First-principles data

Compound, Symmetry, System, Functional, Substitution energy E_sub [eV]
PdZn₈, I4/mmm, "substitutional Li on the Zn site (next to 2 Pd and 10 Zn), on 1 of 24 sublattice sites", r2SCAN meta-GGA, -0.73